Calculated properties

Gd3GaO (Pnma)
functional: r2SCAN
density: 8.46 g/cm³
energy above competing phases: -4 meV/atom
cohesive energy: 5.09 eV/atom
states at Fermi level: 0.29 per eV per atom

Heusler Pd2HfIn(111) surface
functional: r2SCAN
surface energy: 1.60 J/m²